First-principles data

## SnWS2Se2 (space group P2/m)
rev-vdW-DF2 results
a: 5.718 Å
b lattice parameter: 3.484 Å
length of lattice vector c: 6.786 Å
crystallographic density Dx: 6.455 g/cm3
mean nearest-neighbour distance: 2.509 Å
cell angle beta (conventional cell): 93.31 °

## In3GaTe2Se2 (space group P3m1), +0.5% uniaxial strain along [1-100]
DFT (r2SCAN) results
calculated Eg: 0.51 eV

## simple cubic germanium
DFT (r2SCAN) results
density of states N(E) averaged over approximately EF ± 0.4 eV: 0.459 states/eV per atom

## TaSbO5 (space group Pm), +3.6% uniaxial strain along [010]
DFT (PBE) results
remark: doubtful
longest Sb–X distance (X = first-shell neighbor): 2.140 Å

## KScTi2O6 (space group P4/mmm), on the lattice of KScNb2O6
hybrid DFT (HSE06) results
calculated smallest direct gap: 3.173 eV

## La2Si2O7 (space group P21/m), +1% biaxial strain in the (001) plane
DFT (r2SCAN) results
remark: doubtful: two programs disagree under PBEsol
electron effective mass m*: 0.92 m0

## LiNbS3 (space group R3c)
DFT (PBE) results
lowest optical phonon frequency at Γ (imaginary shown as negative): 75.73 cm-1

## orthorhombic magnesium silicon nitride (space group Pna21), -2% (100) biaxial strain
HSE06@PBE results
calculated Eg: 5.70 eV
lab value: unstrained MgSiN2 (Pna21): band gap 5.6 eV (X-ray emission and absorption)